According to r²SCAN, tetragonal Y3O4I (space group P4/mmm) has a mean atomic volume of 18.0 Å3/atom.

At the r²SCAN level, CdHfN2 (space group R-3m) (+0.8% biaxial strain in the (0001) plane) shows a strain energy of 2.267 meV atom⁻¹ and a mean in-plane stress σ∥ (positive = tensile) of 3.543 GPa.

According to r²SCAN, CuAu-ordered GaAlAs2 (biaxial ε∥ = -2.25%, (100) plane) has a c of 5.537 Å, a theoretical density of 4.632 g/cm^3, a mean nearest-neighbour (NN) spacing of 2.419 Å, a smallest first-neighbour distance of arsenic of 2.416 Å, a longest center-to-vertex distance in the As coordination polyhedron of 2.447 Å and an εzz (z normal to the (100) plane) of 1.389 %.

According to MACE-MPA-0 (machine-learned potential), tetragonal Al3GaN4 (space group P-4m2) has a heat of formation of -1.22 eV per atom.